Simulation summary

According to r2SCAN+rVV10, Ac<sub>2</sub>TeS<sub>2</sub> (space group P-3m1) has a magnetic moment per atom of 0.00 Bohr magnetons per atom.